* TiNbN2 (P-6m2), +3% uniaxial strain along [0001]: DFT (PBEsol) length of lattice vector a 2.920 Å, lattice parameter c 5.455 Å, density ρ 6.958 g/cm3, avg. NN distance r_NN 2.161 Å, distance from niobium to the closest atom in its first coordination shell 2.183 Å, maximum distance from Nb to its first-shell neighbors 2.183 Å
* HoV6Ge4Si2 (P6/mmm): DFT (PBE) length of lattice vector a 5.213 Å, lattice parameter c 8.425 Å
* Tb6Co2Ga (Immm): DFT (PBE) length of lattice vector a 9.286 Å, lattice parameter b 9.605 Å, lattice parameter c 9.878 Å
* ZrTi3O8 (C222, orthorhombic), +1.2% biaxial strain in the (100) plane: DFT (PBEsol) length of lattice vector a 5.330 Å, lattice parameter b 10.01 Å, lattice parameter c 5.479 Å, density ρ 4.121 g/cm3, avg. NN distance r_NN 1.941 Å, distance from oxygen to the closest atom in its first coordination shell 1.911 Å